ZnAgPO4 (P21/c), Mn(Zn), Δμ at the growth limit of lowest defect ΔHf; r2SCAN with HSE06 band edges (remark: further charges may be stable); E_form (EF at midgap): 0.60 eV
ordered LaGa0.5Al0.5 (P21/m); r2SCAN meta-GGA; Vzz(Ga): -0.38 ×10²¹ V/m²; EFG asymmetry parameter η at the Ga site: 0.61; modulus of the gallium nuclear quadrupole coupling e²Qq/h: 1.57 MHz; highest ν_NQR(Ga): 0.833 MHz; Vzz(Al): -0.86 ×10²¹ V/m²; EFG asymmetry parameter η at the Al site: 0.65